Calculated properties

With harmonic transition-state theory on RPBE//rev-vdW-DF2, we obtain for SiF4* -> SiF3* + F* on δ-Ni2Si(100) with Ni termination, in the b < a < c setting (remark: the reactant is unbound in this method, so this means little) a log10 of the forward rate coefficient in s⁻¹ at 200 °C of 0.2, a log10 of the forward rate coefficient in s⁻¹ at 300 °C of 2.2 and a log10 of the forward rate coefficient in s⁻¹ at 400 °C of 3.6. With LAK on r²SCAN geometries, we obtain for an O atom (bonded to 1 In and 3 Zn; 3.05 Å from the defect) at an O vacancy holding two H (charge +2; as one H on metal and a hydroxyl; the missing O was bonded to 1 In and 3 Zn; nearest metals Zn at 2.0 Å, Zn at 2.3 Å, Zn at 2.4 Å, In at 2.4 Å and Zn at 3.2 Å) in a-InZnO (In:Zn = 1:3) (remark: such values missed their lab check; a learned potential made the glass) an oxygen-17 quadrupolar coupling C_Q of -0.91 MHz.